Computed values

- monoclinic Mg3CuIn (C2/m, no. 12): r2SCAN meta-GGA resistivity times mean free path along worst axis 18.0 ×10⁻¹⁶ Ω m²
- monoclinic C4H10Co2Cs2O12P4 (P21/c, no. 14): r2SCAN+rVV10 mean spins with what they induce (Co) 3 μB